Calculated properties

Within r²SCAN+rVV10, the etch step (*O)2SiF2 + Cl2(g) → (*O)SiClF2 + *OCl (Cl2 breaking the Si-O back bond; once the site has reacted with 1 HF) on amorphous SiO2 surface bearing 4.1 OH per square nanometer (at the Si that starts bonded to F at 1.57, F at 1.58, O at 1.60 and O at 1.61 Å, whose 1.60 Å bond breaks, 1.45 nm² cell) (remark: one patch of a glass that a learned potential made; one site of one small amorphous model; the surface is metastable, as it has a lower form) is found to have a highest occupied level of the slab relative to the vacuum level before reaction of -8.03 eV, a slab conduction band minimum (CBM) including surface states, relative to vacuum, before reaction of -1.70 eV and a change in outward dipole moment per cell from the initial surface to the adsorbed products of -0.07 e Å.